First-principles data

| formula | space group | case | theory | remark | result |
|---|---|---|---|---|---|
| 4H-SiC | - | Mg atom occupying a Si lattice site paired with F at an interstitial site, 4H polytype, charge 0, Cs symmetry, local vibrational mode: the 4th highest of 6, mostly of atoms other than the defect's F and Mg, in a phonon gap | r2SCAN | its lab check passed, but had no case like this | Δω_harm (²⁴Mg → ²⁶Mg at the defect Mg) -1.0 cm⁻¹ |
| reaction SiH3CH3* → CH3* + SiH3* on Si-terminated Mo3Si(110) precovered with 7.4 CH3 per nm² | - | slab area 1.35 × 10⁻¹⁴ cm² per cell | harmonic transition-state theory on r2SCAN+rVV10//rev-vdW-DF2 | the same calculation in rev-vdW-DF2 missed its lab check on clean surfaces' barriers; the layer has a lower arrangement that the search missed; the layer rearranges into a higher form than its reference, and a lower one may exist | base-10 logarithm of the reaction probability per incident gas molecule at 300 °C, if not blocked by the layer -8.9 |
| N vacancy near the interface of SiO2 on Si3N4 (model 2) | - | a-Si₃N₄, 4.9 Å from interface 2, 3-Si-bonded site, E_F at a-Si₃N₄ VBM, chemical potential from the N₂ molecule | HISS | one site in one model; not converged with the cell's size; not checked against measurements | formation energy for a defect charge of 0 4.26 eV; formation energy for a defect charge of -2 11.69 eV; formation energy for a defect charge of -3 15.34 eV |
| non-crystalline Ga-Zn oxide of metal composition Ga:Zn = 5:1 | - | hydroxyl's O at interstitial H (charge +1) | r2SCAN ΔSCF | a learned potential made the glass; some sites include a lasting rearrangement of the glass | site-to-site variation (1σ) in the O 1s core-level shift across 33 sites 0.42 eV |
| C-doped Pca2₁ HfO₂ with C substituting on 3.12% of the anion sublattice and compensating O vacancies on 3.12% of O sites | - | mechanically free, Hf₃₂C₂O₆₀ cell, monodomain, long axis as 1, polarization as 3, sign of P taken from the fluorite reference | HSE06 | not checked against measurements | piezoelectric coefficient d33 -1.6 pm/V; piezoelectric coefficient d31 -3.4 pm/V; piezoelectric coefficient d32 -0.8 pm/V; piezoelectric coefficient d15 -1.3 pm/V; piezoelectric coefficient d24 7.1 pm/V; effective piezoelectric coefficient d33,f of a clamped film along c -2.75 pm/V |
| amorphous HfO₂ surface with OH at an areal density of 6.7 nm⁻² | - | surface Hf atom (bonded to 6 O, and to N of the adsorbate; 1.5 Å below the adsorbate-free surface's top heavy atom) beside reacted Al(NMe2)3 (turned into C6H19AlN3 (with H from the slab, on Hf and O)), coverage = 0.84/nm2 | r2SCAN ΔSCF on r2SCAN+rVV10 geometries | its lab check passed, but had no case like this; one small patch, and a learned potential made the glass; its calibration, in a metal, may not carry over; other products may be lower; less sure for a transition metal in a compound | Hf 4f7/2 binding energy (referenced to the vacuum level of the adsorbate-free surface, calibrated to one measured line) 21.11 eV |
| amorphous In-Ga-Zn oxide (In:Ga:Zn = 10:1:1) | - | In atom (bonded to 6 O; 3.38 Å from the defect) at an O vacancy holding one H (charge -1; as H on metal; the missing O was bonded to 4 In; nearest metals In at 2.0 Å, In at 2.4 Å, Zn at 2.6 Å, In at 2.8 Å and In at 2.8 Å) | HSE06 on r2SCAN geometries | such values missed their lab check, which had only other elements; a learned potential made the glass; it may ionize in a larger cell; metals trap two of the electrons, and in HSE06 such forms are almost never as stable as charge +1; includes a lasting rearrangement of the glass | C_Q(¹¹⁵In) -264 MHz |
| gaseous ReO3H | - | name: hydridotrioxorhenium | G0W0@ωB97X-D3(BJ)//ωB97X-D3(BJ) | not checked against measurements | ionisation energy of occupied level 7, counted from the highest, degenerate levels grouped 29.7 eV; ionisation energy of occupied level 8, counted from the highest, degenerate levels grouped 30.4 eV |
| amorphous InGaZnO4 | - | O atom (bonded to 1 In, 1 Ga and 1 Zn; 3.31 Å from the defect) at an O vacancy holding one H (charge -1; as H on metal; the missing O was bonded to 1 In, 1 Ga and 1 Zn; nearest metals Zn at 1.7 Å, In at 1.9 Å, Ga at 2.3 Å, Ga at 2.6 Å and Ga at 3.1 Å) | r2SCAN | not checked against measurements; a learned potential made the glass; it may ionize in a larger cell; metals trap two of the electrons, and in HSE06 such forms are almost never as stable as charge +1; without the cell's charged background, about 0.2 eV higher per unit of positive charge; with the core hole its sign may differ | O 1s binding energy shift in the initial-state approximation, relative to the O mean in the pristine film -0.43 eV; initial-state O 1s core-level shift (CLS) from the same atom's binding energy in the pristine structure -0.10 eV |
| HCOOH* dissociation into HCO* and OH* on Ru(0001) with 2.0 preadsorbed CH₂CHCHCH₂ per nm² | - | slab area 1.02 × 10⁻¹⁴ cm² per cell | optB88-vdW//rev-vdW-DF2 | the same calculation in rev-vdW-DF2 missed its lab check on clean surfaces' barriers; any barrier to entering the layer is left out | E_a,app (from the gas-phase reactant) -0.61 eV |
| zinc-blende BP | F-43m | K on B's site | G0W0 from r2SCAN + r2SCAN relaxation energies | not converged with the cell's size; not checked against measurements | donor level (0/+) above E_v 0.80 eV; acceptor ionization energy (-/0) 1.35 eV |
| Ta at the Σ7 (321)[-111] symmetric tilt grain boundary in fcc Cu | - | substituting for Cu, 1.05 solute atoms per nm² | PBEsol + Landauer transport | the same calculation in r2SCAN missed its lab check on pure metals' clean boundaries; may not be converged | solute-induced increase in specific grain boundary resistance 0.184 fΩ m²; area-normalized resistance 0.339 fΩ m²; average reflection probability R 28.0 %; Landauer conductance divided by cross-sectional area 0.8250 ×10¹⁵ S/m² |